Calculated properties

Mn2AlN3 [P-3m1, no. 164]; r²SCAN+rVV10; ΔEf: -0.9 eV per atom
Hf5Ti11O32 [I-4m2, no. 119]; r²SCAN+rVV10; bulk modulus: 198 GPa
KSrBiMoO6 [Pna2_1, no. 33]; HSEsol; calculated minimum direct band gap: 3.86 eV; calculated band gap including spin-orbit coupling: 3.70 eV; density: 4.76 g/cm^3; energy above the convex hull of competing phases: 35 meV atom⁻¹
beta-lead(II) oxide; r²SCAN+rVV10; density: 9.64 g/cm^3; energy above the convex hull of competing phases: -193 meV atom⁻¹; cohesive energy of the solid: 4.24 eV per atom [experimental value: density 9.6 g/cm³ (β, orthorhombic (massicot)), cohesive energy 3.4134 eV per atom (yellow, 0 K)]
nickel metavanadate(10-1) surface [C2/m, no. 12]; r²SCAN+U; surface energy per unit area: 0.6 J/m2
Ca2NdN2Cl [P-3m1, no. 164]; DFT-HSE06 (remark: 4f levels left out); calculated bandgap energy: 2.1 eV
BaAu2SiSe4 [I222, no. 23], H_i; r²SCAN+rVV10, against HSE06's band edges; donor ionization energy: 1.28 eV; acceptor charge transition level referenced to the VBM: 0.08 eV; depth of the defect's deepest level from the nearer band edge: 0.08 eV; H⁺ interstitial formation energy at the valence band edge: 1.53 eV
Li12SbAs3 [Pm-3m, no. 221]; DFT-HSE06; total magnetic moment per atom: 0.0 μ_B/atom
Mg3In4Al3SnSbN12 [P1, no. 1]; DFT-r2SCAN; average volume per atom: 13 Å³ per atom
Li4MgCd2ZnTe4Br4(010) surface [Pmc2_1, no. 26]; DFT-r2SCAN; ionization potential (IP): 4.7 eV
ScFeB2 [Pnma, no. 62]; DFT-r2SCAN; ΔEf: -0.6 eV per atom
Si39C41 [P-4]; DD-r²SCANH; calculated bandgap energy: 2.6 eV
LuTaO4 [I41/a]; r²SCAN+U; density: 9.81 g/cm^3; energy above the convex hull of competing phases: 14 meV atom⁻¹ [experimental value: LuTaO4 (phase not stated): density 9.75 g/cm³]
BiZn6IO12 [Pa-3]; r²SCAN+rVV10; density: 6.70 g/cm^3; energy above the convex hull of competing phases: 17 meV atom⁻¹; cohesive energy of the solid: 3.66 eV per atom
BeSiP2 [Pna2_1, no. 33]; DFT-HSE06; calculated minimum direct band gap: 2.08 eV
LiC32O4N2H33(011) surface [P1, no. 1]; r²SCAN+D4 (remark: may be polar); surface energy per unit area: 0.2 J/m2